Simulation summary

We ran harmonic transition-state theory on RPBE//rev-vdW-DF2 on the reaction IrCp(CO)2* → Ir(CO)2* + (Cp)* on Ir(211) precovered with 1.6 (Cp) per nm² (periodic surface cell of 1.82 square nanometres) (remark: no saddle, and the path may rise further; may be too fast, as any rise to the separated fragments isn't counted) and found that its log10 of the forward rate constant in s⁻¹ (200 °C) is 11.5, its log10 of the forward rate constant in s⁻¹ (300 °C) is 11.7, its log10 of the forward rate constant in s⁻¹ (400 °C) is 11.9 and its log10 of the reaction probability per collision from the gas (300 °C, if the layer doesn't block it) is 0.0.